DFT results

[PBEsol on HSE06 geometries] monoclinic HfO2 (space group P21/c), Ta on Hf's site next to interstitial H, charge -1, spin 1/2, about C1 symmetry, nucleus: O with 2 Hf at 2.02 to 2.12 Å and 1 Ta at 2.07 Å, 2.07 Å from the atom with the most spin: isotropic ¹⁷O hyperfine coupling a = 5.38 MHz, axial ¹⁷O hyperfine coupling b (A∥ = a + 2b) = -2.27 MHz, quadrupole coupling eQVzz/h of ¹⁷O = -1.19 MHz, net spin on the atom (in its Voronoi cell) = 0.038 electrons
[DD-PBE0 on HSE06 geometries] monoclinic ZrO2 (space group P21/c), S on O's site, charge +1, spin 1/2, on the O site with 3 Zr at a mean 2.09 Å, about C1 symmetry, nucleus: O with 4 Zr at 2.14 to 2.33 Å, 2.95 Å from the atom with the most spin (remark: this charge is never the stable one): isotropic ¹⁷O hyperfine coupling a = -5.99 MHz, axial ¹⁷O hyperfine coupling b (A∥ = a + 2b) = -2.24 MHz, quadrupole coupling eQVzz/h of ¹⁷O = -0.81 MHz, net spin on the atom (in its Voronoi cell) = 0.013 electrons
[PBEsol on HSE06 geometries] corundum (alumina), point defect Mo_Al, charge +1, spin 1, about C1 symmetry, nucleus: O with 3 Al at 1.85 to 2.01 Å and 1 Mo at 1.99 Å, 1.99 Å from the atom with the most spin: isotropic ¹⁷O hyperfine coupling a = 0.90 MHz, axial ¹⁷O hyperfine coupling b (A∥ = a + 2b) = 3.33 MHz, quadrupole coupling eQVzz/h of ¹⁷O = 1.91 MHz, net spin on the atom (in its Voronoi cell) = 0.104 electrons